Within r2SCAN+rVV10, the etch step (*O)2SiF2 + HF(g) + H2O(g) → (*O)SiF3 + *OH + H2O(g) (HF breaking the Si-O back bond, with H2O as the proton's relay; once the site has reacted with 2 HF) on bare α-quartz SiO2(0001) reconstructed into surface Si–O–Si bridges (1.44 nm² supercell) (remark: this method missed its lab check on barriers) is found to have an activation barrier (from the adsorbed state) of 0.29 eV, a transition-state energy (relative to the separated reactants) of -0.65 eV and a reverse barrier (from the adsorbed products) of 0.40 eV. The etch step (*Ge)SiH2F → *GeF + SiH2(g) (SiH2 leaving) on Ge(111) surface with each topmost Ge atom bonded to one H atom (1.25 nm² supercell) was studied in rev-vdW-DF2//r2SCAN+rVV10 (remark: r2SCAN+rVV10 missed its lab check on barriers; a lower path may exist; other bonds change too; the products lie above the transition state; the saddle covers only part of the step), where its activation barrier equals 2.50 eV and its overall barrier (largest rise from any state to a later one, desorption included) equals 3.54 eV.